{"formula": "NbNi on amorphous ZrO2", "xc": "r²SCAN", "remark": "a learned potential made the glass", "work function of the parted electrode [eV]": 3.970, "unrelaxed work of separation [J/m²]": 3.010}
{"formula": "film of Ti2GaC (0001) on copper niobium selenide (110)", "xc": "r²SCAN+rVV10", "remark": "this method failed a lab check: work of separation", "work of separation [J/m²]": 2.92}
{"formula": "nickel contact on aluminum phosphide (110)", "xc": "r²SCAN with HSE06 band edges", "remark": "this method failed a lab check: a barrier's change between two contacts on one III–V crystal; this method failed a lab check: a barrier's change between two nitrides or other such compounds on Si or Ge", "electron barrier [eV]": 0.75, "hole barrier [eV]": 1.51}
{"formula": "barium molybdate (001)/SrTiN2 (001)", "xc": "r²SCAN+rVV10 with HSE06 band edges", "valence offset (film less substrate) [eV]": -3.67, "conduction offset (film less substrate) [eV]": -0.07}
{"formula": "YPt3 (110)/aluminum arsenide (110) interface", "xc": "r²SCAN+rVV10 with HSE06 band edges", "remark": "this method failed a lab check: a barrier's change between two metals on one substrate", "electron barrier [eV]": 1.14, "hole barrier [eV]": 0.84}
{"formula": "lead (111) deposited on Ti-terminated calcium titanate (010)", "xc": "r²SCAN+rVV10 with HSE06 band edges", "electron barrier [eV]": 0.38}
{"formula": "film of TiAlN2 (001) [rock salt (100)] on hafnium diboride (10-11)", "xc": "r²SCAN+rVV10", "work of separation [J/m²]": 3.33, "shortest distance across [Å]": 2.20, "contact potential [eV]": -2.74}
{"formula": "largely disordered IrSr on amorphous Al2O3 with 4.5 O/nm² between them", "xc": "r²SCAN with HSE06 band edges", "remark": "a learned potential made the glass; doubtful", "hole barrier [eV]": 5.171}
{"formula": "Gd3GaO6 (110)/cubic cadmium selenide (110)", "xc": "r²SCAN+rVV10 with HSE06 band edges", "remark": "4f levels left out", "valence offset (film less substrate) [eV]": -1.15, "conduction offset (film less substrate) [eV]": 2.79}
{"formula": "film of zinc telluride (100) on AgIn5Se8 (001)", "xc": "r²SCAN+rVV10", "work of separation [J/m²]": 0.71, "shortest distance across [Å]": 2.55, "interface dipole [eV]": 0.43}
{"formula": "chromium (110) deposited on Sc-terminated scandium diboride (11−21)", "xc": "r²SCAN+rVV10", "work of separation [J/m²]": 2.76, "work of adhesion (at most twice the metal's surface energy) [J/m²]": 2.76, "contact angle [degrees]": 97, "spacing [Å]": 1.91}
{"formula": "VPt2 on β-Ga2O3(001)", "xc": "r²SCAN with HSE06 band edges", "remark": "this method failed its lab check", "electron barrier [eV]": 0.61, "hole barrier [eV]": 3.57}
{"formula": "FeNi3 (111)/disilicon dinitride oxide (010) interface", "xc": "r²SCAN+rVV10 with HSE06 band edges", "remark": "this method failed a lab check: a barrier's change between two metals on one substrate", "electron barrier [eV]": 4.02, "hole barrier [eV]": 2.63}
{"formula": "Fd-3m ZrMo2(110) on P42/mnm TiO2(100)", "xc": "r²SCAN+rVV10", "remark": "this method failed a lab check: work of separation", "work of separation [J/m²]": 2.70}
{"formula": "copper indium sulfide (103)/copper aluminum disulfide (103)", "xc": "HSE06", "remark": "not checked against measurements", "valence offset (film less substrate) [eV]": 0.28, "conduction offset (film less substrate) [eV]": -1.65}
{"formula": "R-3c Zr3O(0001) on Pca21 Bi2MoO6(120)", "xc": "r²SCAN+rVV10", "remark": "this method failed a lab check: work of separation", "work of separation [J/m²]": 4.26}